{"compound": "wurtzite zinc sulfide", "system": "P = 16 GPa", "method": "DFT-PBEsol", "length of lattice vector a [Å]": 3.589, "lattice constant c [Å]": 5.943, "density ρ [g/cc]": 4.880, "⟨d_NN⟩ [Å]": 2.206, "shortest bond length from S to its first coordination sphere [Å]": 2.206, "longest S–X distance (X = first-shell neighbor) [Å]": 2.209, "expt.": "ZnS (wurtzite 2H, P63mc) at ambient pressure: density 4.09 g/cm³ (X-ray density); ZnS (wurtzite, P63mc) at ambient pressure: a = 3.82, c = 6.238 Å"}
{"compound": "zinc-blende InP", "space_group": "F-43m", "system": "+1% uniaxial strain along [111]", "method": "PBEsol on HSE06 bands with spin–orbit coupling", "orientation-averaged electron mobility at 300 K [cm² V⁻¹ s⁻¹]": 3796, "longitudinal electron mobility (parallel to stress, 300 K) [cm² V⁻¹ s⁻¹]": 3891, "average electron mobility perpendicular to the stress at 300 K [cm² V⁻¹ s⁻¹]": 3748, "p-type carrier mobility at 300 K (orientational average) [cm² V⁻¹ s⁻¹]": 195.3, "300 K mobility of holes in the loading direction [cm² V⁻¹ s⁻¹]": 96.47, "300 K mobility of holes averaged over directions perpendicular to the stress [cm² V⁻¹ s⁻¹]": 244.8, "expt.": "unstrained InP (F-43m): electron mobility 4500 cm²/(V s) (298 K, representative value); unstrained InP (zincblende, F-43m): hole mobility 0.015 m²/(V s) (298 K)"}